First-principles data

According to r²SCAN, Rh$_{4}$MgCa$_{2}$As$_{3}$ (space group P-4m2, tetragonal) has an E$_{f}$ of -0.84 eV/atom.
According to r²SCAN, Ga$_{4}$Ag$_{4}$La$_{3}$ (space group Immm, orthorhombic) has an E$_{f}$ of -0.48 eV/atom.
According to r²SCAN, BaAg6Sn2 (space group P4/mmm) has an E$_{f}$ of -0.21 eV/atom.
According to r²SCAN, Zn5In (space group Cmmm) has an E$_{f}$ of 0.09 eV/atom.
According to r²SCAN, BeLiNaF$_{4}$ (space group Pnma, orthorhombic) has an E$_{f}$ of -3.29 eV/atom.
According to r2SCAN+rVV10, PaNd$_{2}$Cs$_{2}$Se$_{6}$ (space group C2/m, monoclinic) has an E$_{f}$ of -1.92 eV/atom.
At the r2SCAN+rVV10 level, TmErH$_{2}$I$_{4}$ (space group P-6m2, hexagonal) shows an E$_{f}$ of -1.36 eV/atom.
According to r²SCAN, Ag$_{3}$Pd$_{4}$Mg$_{2}$ (space group C2/m, monoclinic) has an E$_{f}$ of -0.36 eV/atom.
According to r²SCAN, RhNb$_{6}$Ti (space group Cmmm, orthorhombic) has an E$_{f}$ of -0.14 eV/atom.
At the r²SCAN level, Pt$_{7}$MnSi$_{2}$ (space group I4/mmm, tetragonal) shows an E$_{f}$ of -0.68 eV/atom.
According to r²SCAN, BaNb$_{2}$O$_{11}$P$_{2}$ (space group R-3m, rhombohedral) has an E$_{f}$ of -2.85 eV/atom.
At the r2SCAN+rVV10 level, Fr$_{2}$SeCl$_{6}$ (space group Fm-3m, cubic) shows an E$_{f}$ of -1.42 eV/atom.